A Cd substitutional on In (Cd_In) (site 1 of 2) in monoclinic AlGa₂In₃As₆ (space group #5) (11.1% Cd-doped) was studied in HSE06, where its calculated maximum gap around the Fermi energy equals 0.831 eV and its calculated energy gap between occupied and unoccupied states equals 0.000 eV.
A neutral S vacancy (2-fold site) in TlHfS2F (space group P21/m) (30-atom cell) was studied in vdW-DF3-opt2, where its calculated maximum gap around the Fermi energy equals 1.742 eV and its calculated energy gap between occupied and unoccupied states equals 0.133 eV.